Formula, Case, Theory, Remark, Result
elementary step *AlH(Me-amd) → *AlH + *Me-amd on the Al/Co termination of CoAl(110), "Me-amd: N,N'-dimethylacetamidinate", rev-vdW-DF2, this method missed its lab check, Ea from the adsorbed reactant 1.23 eV
the gas-phase dissociation Rh(EtCp)(CO) → Rh(EtCp) + CO, -, ωB97M-V//ωB97X-D3(BJ), not checked against measurements; far from the other functionals; a ground state's spin is unsure, bond dissociation energy D_0 1.79 eV